DFT results

clean Co(0001) surface, surface Co atom (bonded to H and 9 Co, and to Ge of the adsorbate; 0.1 Å above the adsorbate-free surface's top heavy atom; one of 2 alike) beside the adsorbed product of the step GeH4 → GeH3* + H*, coverage = 1.19/nm2; PBEsol ΔSCF on r2SCAN+rVV10 geometries (remark: its lab check passed, but had no case like this; the product may have lower forms; about the mean of a spin-split line); Co 2p3/2 relative binding energy (substrate line set to zero) -0.03 eV
bare CoSi2(111), ending in a Si-Co-Si trilayer, surface Co atom (bonded to 7 Si, and to Ga of the adsorbate; 0.5 Å below the adsorbate-free surface's top heavy atom) beside intact adsorbed GaCl3, coverage 0.91 per nm²; PBEsol ΔSCF on r2SCAN+rVV10 geometries (remark: its lab check passed, but had no case like this; partly dissociated, with a bond stretched by over 18%; at best metastable, as a reacted form is lower); Co 2p3/2 relative binding energy (substrate line set to zero) 0.10 eV
clean W(110) surface, Co atom (in C5H5Co; bonded to 5 C, and to 4 W of the surface) of the adsorbed product of the step Co(C5H5)(CO)* → Co(C5H5)* + CO* (earlier: CoCp(CO)2 dissociates at its bond to CO), coverage = 0.88/nm2; RPBE ΔSCF on r2SCAN+rVV10 geometries (remark: not checked against measurements; the product may have lower forms; less sure for a transition metal in a compound); core-level Co 2p3/2 binding-energy shift (relative to Co bonded to 7 C in gaseous CoCp(CO)2, after adding the adsorbate-free surface's work function) -2.89 eV
pristine monoclinic ZrO₂(1̄11), Co atom (in C12H10Co2O6; bonded to 6 C and Co) of reacted dicobalt hexacarbonyl tert-butylacetylene (rearranged), coverage = 0.75/nm2; r2SCAN ΔSCF on r2SCAN+rVV10 geometries (remark: not checked against measurements; other products may be lower; less sure for a transition metal in a compound); core-level Co 2p3/2 binding-energy shift (relative to Co bonded to 5 C and Co in gaseous CCTBA) -0.43 eV; initial-state part of the Co 2p3/2 shift (relative to Co bonded to 5 C and Co in gaseous CCTBA) 0.66 eV; final-state (screening) part of the Co 2p3/2 shift (relative to Co bonded to 5 C and Co in gaseous CCTBA) -1.09 eV
clean Pd(111) surface, Co atom (in C6H5CoO; bonded to 6 C, and to 2 Pd of the surface) of the adsorbed product of the step CoCp(CO)2 → Co(C5H5)(CO)* + CO*, coverage = 0.95/nm2; RPBE ΔSCF on r2SCAN+rVV10 geometries (remark: not checked against measurements; may be in another magnetic state; the product may have lower forms; less sure for a transition metal in a compound); core-level Co 2p3/2 binding-energy shift (relative to Co bonded to 7 C in gaseous CoCp(CO)2, after adding the adsorbate-free surface's work function) -2.73 eV
Mo(110) slab with a p(2×1) array of O adatoms in threefold-coordinated hollows (½ monolayer), Co atom (in C12H10Co2O6; bonded to 6 C and Co) of reacted dicobalt hexacarbonyl tert-butylacetylene (rearranged), coverage = 0.55/nm2; PBEsol ΔSCF on r2SCAN+rVV10 geometries (remark: not checked against measurements; other products may be lower; less sure for a transition metal in a compound); core-level Co 2p3/2 binding-energy shift (relative to Co bonded to 5 C and Co in gaseous CCTBA, after adding the adsorbate-free surface's work function) -1.17 eV
clean Al(111) surface, Co atom (bonded to 4 C, and to 3 Al of the surface) of intact adsorbed CoCp(CO)2, coverage = 0.91/nm2; RPBE ΔSCF on r2SCAN+rVV10 geometries (remark: not checked against measurements; partly dissociated, with a bond stretched by over 18%; less sure for a transition metal in a compound); core-level Co 2p3/2 binding-energy shift (relative to Co bonded to 7 C in gaseous CoCp(CO)2, after adding the adsorbate-free surface's work function) -3.00 eV